Calculated properties

| Crystal | Symmetry | Case | Method | Remark | Result |
|---|---|---|---|---|---|
| K<sub>2</sub>SrSnTe<sub>4</sub> (potassium strontium tin telluride) | I-42m | - | GGA-PBEsol | - | average volume per atom 35.0 Å^3/atom |
| KMgSb (potassium magnesium antimonide) | P4/nmm | - | HSE | doubtful: it includes the strain energy of another functional's geometry | E<sub>form</sub> -0.69 eV atom⁻¹ |
| NiAl2 | I4/mcm | - | HSE | - | density of electronic states g(E) within roughly 0.2 eV on either side of the Fermi level 0.278 states/eV per atom |
| Sr2LuAsO6 | Fm-3m | - | r²SCAN | - | calculated VBM–CBM gap 4.44 eV |
| cubic perovskite BaMoO3 | Pm-3m | - | HSE12s+SOC | without LO-TO splitting | top zone-centre optical mode 550 cm⁻¹ |
| MgLa<sub>2</sub>SiO<sub>6</sub> | R-3 | - | r²SCAN | - | ρ 6.399 g/cm^3; average nearest-neighbor distance ⟨d<sub>NN</sub>⟩ 1.961 Å; unit cell dimension a 5.399 Å; lattice parameter c 13.14 Å; mean bond length between the Si site and its 6 nearest neighbours 1.796 Å |
| zinc silicon nitride (ZnSiN<sub>2</sub>) | R-3m | +0.5% uniaxial strain parallel to [11-20] | r²SCAN | - | average volume per atom 8.6 Å^3/atom |
| wurtzite MgSe | P63mc | +2% biaxial strain in the (0001) plane | r2SCAN+D3(BJ)-ATM | without LO-TO splitting | top zone-centre optical mode 287 cm⁻¹ |
| scandium phosphate (ScPO<sub>4</sub>) | P2<sub>1</sub>/c | - | GGA-PBEsol | - | harmonic mean of the directional hole effective masses 1.149 m_e; Hill shear modulus 129.3 GPa; Young's modulus E in the Hill approximation 323.0 GPa; Poisson's ratio (Hill) 0.249; v<sub>L</sub> (polycrystal) 9.594 km/s |
| ScGeSe<sub>3</sub> | R-3 | - | HSE06+D3(BJ) | - | Hill shear modulus 24.95 GPa; Young's modulus E in the Hill approximation 61.43 GPa; elastic modulus C<sub>11</sub> 109.7 GPa; elastic modulus C<sub>12</sub> 25.18 GPa; elastic modulus C<sub>13</sub> 14.65 GPa; elastic modulus C<sub>33</sub> 46.61 GPa |
| Rb<sub>2</sub>SnH<sub>6</sub> (rubidium tin hydride) | P-3m1 | lattice fixed to that of K<sub>2</sub>SnH<sub>6</sub> | OFR2 | - | calculated direct gap E<sub>g</sub>,dir 1.679 eV |
| Rb2TeBr3Cl3 | Cm | - | HSE12 | - | calculated direct gap E<sub>g</sub>,dir 3.535 eV |